silver tin antimonide AgSnSb (space group F4̄3m), uniaxially strained by +0.75% along [001] by HISS+SOC => calculated band gap 0.00 eV
sodium silver lithium antimonide NaAgLiSb (space group P6₃mc), +0.5% equibiaxial strain in (0001) by WC => calculated band gap 0.00 eV
SiGe (space group P-4m2) by SCAN => calculated band gap 0.61 eV [lab value: Si0.5Ge0.5 (alloy, amorphous): optical gap = 1.45 eV (film, hydrogenated a-Si,Ge:H, about 50 at.% Ge, glow discharge, Tauc plot)]
indium gallium phosphide In₂Ga₅P₇ (space group R3m) by HSE06 => calculated band gap 1.76 eV
Ni-Co-Cd compound NiCo₂Cd₃ (space group P4/mmm), using the NiCo₂Al₃ cell parameters by r²SCAN => calculated band gap 0.00 eV
yttrium scandium phosphide YScP₂ (space group R3̄m) by r²SCAN => calculated band gap 0.00 eV
Cd₂GeSiN₄ (space group I4̄), using the Zn₂GeSiN₄ cell parameters by GW (G0W0 from r²SCAN) => calculated band gap 3.41 eV
hafnium titanium sulfide HfTi₂S₆ (space group P3̄1m), -0.5% equibiaxial strain in (0001) by HLE16 => calculated band gap 0.48 eV
CoWF6 (space group R-3) by HSE06 (remark: doubtful) => calculated band gap 1.80 eV
silver indium chloride AgInCl₄ (space group I4̄), 6 GPa by PBEsol => calculated band gap 1.97 eV
Sc-Cu-Ga compound ScCu₄Ga (space group F4̄3m) by HSE12s => calculated band gap 0.00 eV
magnesium telluride MgTe (space group Fm3̄m) by WC => calculated band gap 0.47 eV [lab value: MgTe (phase not stated): band gap = 3.5 eV (approximate value)]
InGaAsP (space group P4̄m2) by r²SCAN => calculated band gap 0.83 eV
beryllium cadmium mercury telluride Be₂CdHgTe₄ (space group I4̄) by HSE06 => calculated band gap 1.99 eV
sodium magnesium aluminum sulfide NaMg₂AlS₄ (space group I4̄2m) by PBEsol => calculated band gap 3.26 eV
NbW3O8 (space group R3m) by HSE06+D3(BJ) => calculated band gap 0.00 eV